Calculated properties

In3Pt2Gd3 [No. 189] was studied in GAM, where its net spin moment equals 2.62 μ_B/atom. Within PBEsol, Sn2ReMnNd2 [No. 115] (remark: doubtful) is found to have a net spin moment of 0.70 μ_B/atom. FeGa2BiO6 [No. 146] (in the unit cell of BiIn2FeO6) was studied in HSE06, where its net spin moment equals 0.50 μ_B/atom. manganese aluminium boride MAB phase (under biaxial strain of +2.4% in the (001) plane) was studied in PBEsol, where its net spin moment equals 0.18 μ_B/atom. Within PBEsol+U, Al3CrZn2O8 [No. 166] is found to have a net spin moment of 0.21 μ_B/atom. Within PBEsol, Al3Co6MoHf2 [No. 123] (under biaxial strain of +1.2% in the (001) plane) is found to have a net spin moment of 0.36 μ_B/atom. PtSnVTe6 [No. 8] was studied in r2SCAN, where its net spin moment equals 0.21 μ_B/atom. Within r2SCAN, CrRbSe2 [No. 166] is found to have a net spin moment of 0.75 μ_B/atom. Within r2SCAN, Co2FeHf3 [No. 123] (remark: doubtful) is found to have a net spin moment of 0.38 μ_B/atom. TaCr3Cu2S8 [No. 166] (↑↑ spin arrangement) was studied in r2SCAN, where its net spin moment equals 0.64 μ_B/atom. RuLiSi2O6 [No. 146] was studied in AM05+U+SOC, where its net spin moment equals 0.10 μ_B/atom. Ni14PtFe [No. 38] was studied in HISS, where its net spin moment equals 0.96 μ_B/atom. Within PBEsol, Au4Ni3 [No. 139] (under uniaxial strain of -2.4% in the [100] direction) is found to have a net spin moment of 0.14 μ_B/atom. Within r2SCAN, Cd2Ni3Ir3 [No. 47] is found to have a net spin moment of 0.34 μ_B/atom. Within mBEEF, AuMnZrS4 [Imma] is found to have a net spin moment of 0.57 μ_B/atom. Within r2SCAN, Mn2Pt3Co4 [No. 12] is found to have a net spin moment of 1.81 μ_B/atom. Ni2Au3Ca [No. 191] was studied in PBEsol+SOC, where its net spin moment equals 0.05 μ_B/atom. Fe2Pt3Ni2 [Cm] (-2% biaxial strain in the (010) plane) was studied in rMS-RPBEl, where its net spin moment equals 1.18 μ_B/atom. alpha-O [C2/m] (-1.5% biaxial strain in the (100) plane) was studied in r²SCAN0, where its net spin moment equals 1.00 μ_B/atom. NaCrS2 (sodium thiochromite) [No. 164] (in the unit cell of NaCrSe2) was studied in LDA, where its net spin moment equals 0.75 μ_B/atom. Within PBEsol, MnCs2F2Br4 [No. 139] (in the unit cell of Cs2MnF2Cl4) is found to have a net spin moment of 0.33 μ_B/atom. SnFe4C2Se [No. 187] (in the unit cell of V4SnC2Se) was studied in LAK, where its net spin moment equals 1.11 μ_B/atom. AlPtCo5Mo [No. 38] was studied in rSCAN (remark: doubtful), where its net spin moment equals 0.64 μ_B/atom. Within HSEsol, CoZrLiSi [No. 216] (in the unit cell of LiZrIrSi) is found to have a net spin moment of 0.00 μ_B/atom. Within HSE06, CuAg2SiO4 [No. 82] is found to have a net spin moment of 0.12 μ_B/atom. Within r2SCAN, V3SnO8 [P2] (+2.25% biaxial strain in the (100) plane, other dimensions held) is found to have a net spin moment of 0.25 μ_B/atom. Within r2SCAN, Ni2CaSrO4 [No. 139] is found to have a net spin moment of 0.21 μ_B/atom. Nb3CrC2N2 [P3m1] was studied in MS-B86bl, where its net spin moment equals 0.27 μ_B/atom. Within r2SCAN, Nb2VCN2 [No. 164] (in the unit cell of TaNb2CN2) is found to have a net spin moment of 0.35 μ_B/atom. RuLi4O4 [No. 87] was studied in r2SCAN, where its net spin moment equals 0.32 μ_B/atom. Within r2SCAN, GaFe5 [No. 123] is found to have a net spin moment of 2.08 μ_B/atom. CrCuSrS3 [No. 63] (↑↑ spin arrangement) was studied in HSE06, where its net spin moment equals 0.50 μ_B/atom.